compound	system	theory	remark	result
gaseous PtO2	name: platinum dioxide	r2SCAN-D4//ωB97X-D3(BJ)	not checked against measurements	vertical electron affinity 2.43 eV; electron affinity (adiabatic) 2.73 eV
gaseous InFI2	name: fluorodiiodoindium	PBE0-D3(BJ)//ωB97X-D3(BJ)	not checked against measurements; probably a little low, as the bonds to iodine come out too short	vertical electron affinity 1.28 eV; vertical photodetachment energy of the anion 3.17 eV
gaseous W(NtBu)(NMe2)	name: (tert-butylimido)(dimethylamido)tungsten	ωB97M-V//ωB97X-D3(BJ)	not checked against measurements; a ground state's spin is unsure	vertical electron affinity 1.10 eV; electron affinity (adiabatic) 1.20 eV; vertical photodetachment energy of the anion 1.28 eV
gaseous Ir(CO)	name: carbonyliridium	B2GP-PLYP-D3(BJ)//ωB97X-D3(BJ)	not checked against measurements; includes a large, rough spin-orbit shift	vertical electron affinity 1.33 eV; electron affinity (adiabatic) 1.48 eV; vertical photodetachment energy of the anion 1.52 eV
gaseous BaI	name: barium monoiodide	PBE0-D3(BJ)//ωB97X-D3(BJ)	not checked against measurements; the neutral has a lower form; probably a little low, as the bonds to iodine come out too short	vertical electron affinity 0.93 eV
gaseous CrO2I2	name: diiododioxochromium	CCSD(T)//ωB97X-D3(BJ)	not checked against measurements; a large triples correction; probably a little low, as the bonds to iodine come out too short	vertical electron affinity 3.19 eV
gaseous CoBr(CO)	name: bromo(carbonyl)cobalt	ωB97M-V//ωB97X-D3(BJ)	not checked against measurements; spin-contaminated	vertical electron affinity 1.40 eV; vertical photodetachment energy of the anion 1.93 eV
gaseous TaI5	name: tantalum pentaiodide	CCSD(T)//ωB97X-D3(BJ)	not checked against measurements; probably a little low, as the bonds to iodine come out too short	vertical electron affinity 2.75 eV; vertical photodetachment energy of the anion 2.94 eV